Calculated properties

## single Mo adatom on Cu(100) with 0.25 ML W substituted into the top layer
PBEsol results
remark: the same calculation in r2SCAN+rVV10 missed its lab check on metal adatoms; a lower site may have been missed; the added element's arrangement is assumed; one such structure, met by chance
E_ads relative to the isolated atom, incorporated or surface-restructured configuration: -7.232 eV

## individual Cu adatom on the (2×1) reconstruction of Ge(100) with all dimer atoms singly H-terminated
r²SCAN+rVV10 results
remark: this method missed its lab check on metal adatoms; may depend on the cell and k-mesh; one such structure, met by chance
E_ads relative to the isolated atom, incorporated or surface-restructured configuration: -2.141 eV

## a single W adatom on Ru(0001) with Pb in a quarter of its top layer
PBEsol results
remark: the same calculation in r2SCAN+rVV10 missed its lab check on metal adatoms; a lower site may have been missed; the added element's arrangement is assumed; one such structure, met by chance
E_ads relative to the isolated atom, incorporated or surface-restructured configuration: -9.845 eV

## a single Sb adatom on Si(111), with one F on each top Si atom
r²SCAN+rVV10 results
remark: not checked against measurements; an idealized termination; one such structure, met by chance
E_ads relative to the isolated atom, incorporated or surface-restructured configuration: -0.87 eV

## a single W adatom at a B step (with a triangular microfacet) of Al(111)
r²SCAN+rVV10 results
remark: this method missed its lab check on metal adatoms; one such structure, met by chance
E_ads relative to the isolated atom, incorporated or surface-restructured configuration: -7.987 eV